[r2SCAN+rVV10] Am2OI3 (space group C2/m): Drude plasma frequency = 0.41 eV, Fermi velocity vF (rms) = 0.53 ×10⁵ m/s, electrical resistivity times electron MFP = 173 ×10⁻¹⁶ Ω m², minimum plasma energy ħω_p = 0.22 eV, max. plasma freq. = 0.55 eV, ρ × λ (best axis) = 106 ×10⁻¹⁶ Ω m²
[r2SCAN] tetragonal Sc5Ir4Pt (space group #123): average QTAIM atomic volume of Sc = 9.6 Å³, average QTAIM atomic volume of Ir = 23.9 Å³, average QTAIM atomic volume of Pt = 24.4 Å³
[r2SCAN+rVV10] C6H2O2Cl4·3H2O (space group P-1): me* = 1.10 m0
[r2SCAN] hexagonal ScMn6Sn6 (space group #191): shear modulus of elasticity = 49.6 GPa, Young's modulus = 119 GPa, Poisson's ratio ν = 0.20, density = 7.41 g/cm^3, bulk modulus −V(∂P/∂V) = 63.8 GPa, universal anisotropy index A^U = 0.10
[r2SCAN] MnFe2Rh (space group I-4m2): hyperbolic spectral bandwidth Δ(ħω) = 0.00 eV, mean imaginary part of the interband dielectric function from 800 to 2500 nm = 42
[r2SCAN] monoclinic Sr8Au2Sn (space group #12): mean atomic volume = 39 Å³/atom
[r2SCAN] tetragonal Ca2CuAl4Ge2 (space group #139): Im ε_inter at ħω = 3 eV = 25, Im ε_inter at ħω = 5 eV = 7.8
[r2SCAN] monoclinic Cr4Rh3Ir2 (space group #12): partial DOS of Cr 3d states at EF per eV and Cr atom = 0.78, partial DOS of Rh 4d states at EF per eV and Rh atom = 0.71, partial DOS of Ir 5d states at EF per eV and Ir atom = 0.66
[r2SCAN+U+rVV10] monoclinic AgCoCl4 (space group #13): electron effective mass perpendicular to the ab plane = 1.4 m0, me*[100] = 4.9 m0, electron m* (∥ b) = 6.1 m0
[r2SCAN+rVV10] KPbPtBr6 (space group P1): me* = 1.20 m0
[r2SCAN] Cs2Li2RhO4 (space group Immm): energy above the convex hull = 63 meV atom⁻¹, E_coh = 3.80 eV per atom, density = 5.11 g/cm^3
[r2SCAN] cubic ScRuPdSn (space group #216): number of electrons in occupied 3d states per Sc atom = 1.8, occupied Sc 3d band centre relative to EF = -2.68 eV, number of electrons in occupied 4d states per Ru atom = 7.6, occupied Ru 4d band centre relative to EF = -2.14 eV, number of electrons in occupied 4d states per Pd atom = 9.3, occupied Pd 4d band centre relative to EF = -3.99 eV
[r2SCAN] monoclinic NbVGe4 (space group #12): bulk elastic modulus = 147 GPa
[r2SCAN] hexagonal HfCuAl (space group #189) (remark: metallic, and in good metals electrons carry most of the heat): ratio of bulk modulus to shear modulus = 1.61, vl = 5.29 km s⁻¹, vt = 3.08 km s⁻¹, average sound velocity = 3.42 km s⁻¹, Debye temperature = 403 K, minimal lattice thermal conductivity (k_min) = 1.0 W/m·K
[r2SCAN] tetragonal Sr2FeScAsO3 (space group #129): E_form = -2.6 eV per atom
[r2SCAN] trigonal Sr2AgIn6 (space group #164): shear modulus of elasticity = 16.6 GPa, Young's modulus = 44.2 GPa, Poisson's ratio ν = 0.33, density = 6.60 g/cm^3, bulk modulus −V(∂P/∂V) = 44.5 GPa, universal anisotropy index A^U = 0.11